DFT results

crystal; space group; case; method; remark; result
TiSi (titanium silicide); Pnma, #62; vacancy-mediated Bi diffusion, replacing silicon, paired with a silicon vacancy, axes b < c < a, rich limits from the pure elements or spontaneous vacancy formation, competing compounds not considered; optB86b-vdW on r2SCAN geometries; "the same calculation in r2SCAN missed its lab check; an upper bound; diffusion in real samples may be far faster"; "Q with thermal equilibrium vacancies (Ti-rich limit) 3.66 eV; Q with thermal equilibrium vacancies (Si-rich limit) 5.20 eV"
NiSi2 (nickel silicide); Fm-3m, #225; vacancy-mediated Os diffusion, Ni sublattice, paired with V_Ni, rich limits at the elemental references or the onset of spontaneous vacancy formation, other compounds not considered; DFT-r2SCAN; "this method missed its lab check; diffusion in real samples may be far faster"; "Q with thermal equilibrium vacancies (Ni-rich limit) 6.44 eV; Q with thermal equilibrium vacancies (Si-rich limit) 6.11 eV"
Os-Al compound OsAl; Pm-3m, #221; vacancy-mediated Sb diffusion, Al sublattice, paired with V_Al, rich limits at the elemental references or the onset of spontaneous vacancy formation, other compounds not considered; RPBE on r2SCAN geometries; "the same calculation in r2SCAN missed its lab check; an upper bound; diffusion in real samples may be far faster"; "Q with thermal equilibrium vacancies (Os-rich limit) 5.34 eV; Q with thermal equilibrium vacancies (Al-rich limit) 6.07 eV"
RuTi; Pm-3m; Mg migration by the vacancy mechanism, on Ti's site, paired with a vacancy of Ti, rich limits set by the pure elements or spontaneous vacancies, ignoring other compounds; PBEsol on r2SCAN geometries; "the same calculation in r2SCAN missed its lab check; may not be converged with the cell's size; an upper bound; diffusion in real samples may be far faster"; "Q with thermal equilibrium vacancies (Ru-rich limit) 5.15 eV; Q with thermal equilibrium vacancies (Ti-rich limit) 6.66 eV"
RhSi (rhodium silicide); Pnma, #62; vacancy-mediated Ni diffusion, at a Si lattice site with a paired Si vacancy, cell axes ordered b < a < c, rich limits bounded by the pure elements or by spontaneously forming vacancies, no competing compounds included; PBEsol on r2SCAN geometries; "the same calculation in r2SCAN missed its lab check; diffusion in real samples may be far faster"; "Q with thermal equilibrium vacancies (Rh-rich limit) 1.78 eV; Q with thermal equilibrium vacancies (Si-rich limit) 3.55 eV"
MoP (molybdenum phosphide); P-6m2, #187; vacancy-mediated Mg diffusion, Mo sublattice, paired with V_Mo, rich limits at the elemental references or the onset of spontaneous vacancy formation, other compounds not considered; PBEsol on r2SCAN geometries; "the same calculation in r2SCAN missed its lab check; a structure wasn't relaxed in its final electronic state; a saddle isn't fully relaxed; diffusion in real samples may be far faster"; "Q with thermal equilibrium vacancies (Mo-rich limit) 6.31 eV; Q with thermal equilibrium vacancies (P-rich limit) 4.79 eV"
ZrN (zirconium nitride); Fm-3m, #225; vacancy-mediated Os diffusion, N sublattice, paired with V_N, rich limits at the elemental references or the onset of spontaneous vacancy formation, other compounds not considered; optB86b-vdW on r2SCAN geometries; "the same calculation in r2SCAN missed its lab check; diffusion in real samples may be far faster"; "Q with thermal equilibrium vacancies (Zr-rich limit) 3.19 eV; Q with thermal equilibrium vacancies (N-rich limit) 6.00 eV"
IrSi; Pnma; Zn migration by the vacancy mechanism, on Si's site, paired with a vacancy of Si, axes b < a < c, rich limits set by the pure elements or spontaneous vacancies, ignoring other compounds; RPBE on r2SCAN geometries; "the same calculation in r2SCAN missed its lab check; diffusion in real samples may be far faster"; "Q with thermal equilibrium vacancies (Ir-rich limit) 2.62 eV; Q with thermal equilibrium vacancies (Si-rich limit) 3.94 eV"
Ta2N (tantalum nitride); P-31m, #162; vacancy-mediated Na diffusion, Ta sublattice, paired with V_Ta, rich limits at the elemental references or the onset of spontaneous vacancy formation, other compounds not considered; RPBE on r2SCAN geometries; "the same calculation in r2SCAN missed its lab check; diffusion in real samples may be far faster"; "Q with thermal equilibrium vacancies (Ta-rich limit) 5.82 eV; Q with thermal equilibrium vacancies (N-rich limit) 4.64 eV"
MoSi2 (molybdenum silicide); I4/mmm, #139; vacancy-mediated Os diffusion, Mo sublattice, paired with V_Mo, rich limits at the elemental references or the onset of spontaneous vacancy formation, other compounds not considered; PBEsol on r2SCAN geometries; "the same calculation in r2SCAN missed its lab check; may not be converged with the cell's size; an upper bound; diffusion in real samples may be far faster"; "Q with thermal equilibrium vacancies (Mo-rich limit) 9.87 eV; Q with thermal equilibrium vacancies (Si-rich limit) 8.07 eV"
Ru-Al compound RuAl; Pm-3m, #221; vacancy-mediated Ga diffusion, Ru sublattice, paired with V_Ru, rich limits at the elemental references or the onset of spontaneous vacancy formation, other compounds not considered; PBEsol on r2SCAN geometries; "the same calculation in r2SCAN missed its lab check; an upper bound; diffusion in real samples may be far faster"; "Q with thermal equilibrium vacancies (Ru-rich limit) 4.03 eV; Q with thermal equilibrium vacancies (Al-rich limit) 2.77 eV"
W; Im-3m, #229; vacancy-mediated Sc diffusion, substituting for W, as a complex with a vacant W site; optB86b-vdW on r2SCAN geometries; the same calculation in r2SCAN missed its lab check on differences between solutes; "intrinsic diffusion activation energy (equilibrium vacancies) 4.99 eV; E_a for diffusion at constant c_v 1.71 eV"